Computed values

According to r2SCAN, BaZn(CN2)2 [Pbca] has a rms displacement at 298 K (Ba, a) of 0.111 Å, a rms displacement at 298 K (Ba, b) of 0.102 Å, a rms displacement at 298 K (Ba, c) of 0.098 Å, a rms displacement at 298 K (Zn, a) of 0.118 Å, a rms displacement at 298 K (Zn, b) of 0.104 Å and a rms displacement at 298 K (Zn, c) of 0.103 Å. According to r2SCAN, ZnPdO3 [R-3] has a highest phonon frequency of 658 cm-1, a highest longitudinal phonon frequency at gamma of 646 cm-1, a mean phonon frequency of 368 cm-1, a Debye temperature of the mean phonon frequency of 707 K, a widest phonon gap of 89 cm-1 and a zero point energy of 68.5 meV/atom. At the HSE06 + SOC level, p-type conduction in AlRhF6 [R-3] (remark: The holes are so heavy that they may hop rather than move in bands, which the calculation assumes) shows a Seebeck coefficient at 300 K (doping 1e+18 per cm³) of 846 μV/K, a Seebeck coefficient at 300 K (doping 1e+19 per cm³) of 648 μV/K, a Seebeck coefficient at 300 K (doping 1e+20 per cm³) of 449 μV/K and a Seebeck coefficient at 300 K (doping 1e+21 per cm³) of 249 μV/K. At the r2SCAN+rVV10 level, CsAu3S2 [P-3m1] shows a mean phonon frequency (Cs) of 51 cm-1, a mean phonon frequency (Au) of 72 cm-1 and a mean phonon frequency (S) of 281 cm-1. According to r2SCAN, Y2Si4CN6 [P21/c] has a mean on site force constant (Y) of 194 N/m, a mean on site force constant (Si) of 521 N/m, a mean on site force constant (C) of 410 N/m and a mean on site force constant (N) of 347 N/m. At the r2SCAN level, pyrochlore Y2Ge2O7 [Fd-3m] shows an energy above hull of 0.0 meV/atom, a cohesive energy of 6.12 eV/atom and a density of 5.93 g/cm³. According to r2SCAN, YCu8In3 [R3m] has a plasma energy (a) of 3.9 eV and a plasma energy (c) of 3.4 eV. At the r2SCAN+rVV10 and HSE06 level, RbMnAs [P4/nmm] shows an electronic permittivity of 6.66, an ionic permittivity of 2.98, a refractive index of 2.58, a birefringence of 0.425, a reflectance below the gap of 0.195 and an electronic polarisability of 12.2 Å³ per formula unit. At the r2SCAN level, Ti2AlC [R3m] shows a highest mode slope of 4.2 cm-1/GPa, a highest mode Gruneisen parameter of 0.93, a least Gruneisen parameter of modes from 50 cm-1 of 0.85 and a bulk modulus of 145 GPa. Experimentally, Ti2AlC (MAX phase, P63/mmc) has a bulk modulus of 144 GPa. At the r2SCAN level, Pd3Te2 [R32] shows a superconducting temperature at other mu star (0.10) of 0.00 K and a superconducting temperature at other mu star (0.16) of 0.00 K. According to HSE06 + SOC, p-type conduction in Sr2Zn2O2TeSe [P3m1] has a highest power factor over relaxation time (300 K) of 4.4 ×10¹⁰ W/(m K² s), a highest power factor over relaxation time (600 K) of 7.6 ×10¹⁰ W/(m K² s) and a highest power factor over relaxation time (900 K) of 10 ×10¹⁰ W/(m K² s). According to PBEsol, MnCoRhGe [F-43m] has a phonon-limited resistivity at 300 K of 16.0 μΩ cm.